Calculated properties

Within DFT (PBEsol), a neutral Ni vacancy (next to 2 Hf, 9 Ni and 1 P) in HfNi11P (C2/m) (26-atom cell) is found to have a density of states within about 0.4 eV of the Fermi energy of 1.353 states/eV per atom.
Lead incorporated on the aluminum sublattice (Pb_{Al}) (next to 6 Al, 4 Co and 4 Ni) in RuCoNiAl3 (P4mm) (1 out of 12) was studied in HSE06 hybrid DFT, where its density of states within about 0.4 eV of the Fermi energy equals 0.270 states/eV per atom, its spin polarization around the Fermi energy equals 3.32 %, its total spin magnetic moment of the cell equals 3.799 μB and its largest local magnetic moment (spin contribution) equals 1.319 μB.